First-principles data

ferroelectric orthorhombic hafnium oxide, defect pair of an O vacancy and a Sc-for-Hf substitution, charge +2, spin 1/2, on the O site with 3 Hf at a mean 2.10 Å, about C1 symmetry, nucleus: Hf with 7 O at 2.09 to 2.20 Å, 2.15 Å from the atom with the most spin
functional: r²SCAN on HSE06 geometries
remark: the electron may be partly the host's own; the isotropic part lacks core polarization
A_iso(¹⁷⁷Hf): -19.1 MHz
axial part (A∥ − A_iso)/2 of the ¹⁷⁷Hf hyperfine tensor: -0.74 MHz